DFT results

Q: What does SOGGA11 give for CrN₂ in P6₃/mmc, hexagonal?
A: The computed Eg (direct) is 0.796 eV.

Task: estimate the EV93 result for Ge₆S₂Te₃Se in Cm, monoclinic.
Answer: computed Eg (direct) 0.493 eV

Q: What does DFT-r2SCAN give for Sc₃InN₄ in I4/mmm, tetragonal?
A: The computed Eg (direct) is 1.105 eV.

Task: estimate the DFT-PBEsol result for KSbO₂ in C2/c, monoclinic.
Answer: computed Eg (direct) 1.853 eV

Task: estimate the optB88-vdW+U result for CdZn₄S₄Se in R3m, rhombohedral.
Answer: computed Eg (direct) 0.787 eV

Task: estimate the HSE06+D3(BJ) result for SnGeSe₄ in C2/m, monoclinic (ε_biax = -1.5% in the (100) plane).
Answer: computed Eg (direct) 0.966 eV

Task: estimate the HISS result for AlGa₃P₃As in R3m, rhombohedral.
Answer: computed Eg (direct) 2.738 eV

Task: estimate the PBEsol+D3 result for wurtzite GaN in P6₃mc, hexagonal (+2.4% axial strain along [11̄00] at fixed cross-section).
Answer: computed Eg (direct) 1.763 eV
When unstrained GaN (P63mc) is measured, the band gap is 3.44 eV (direct).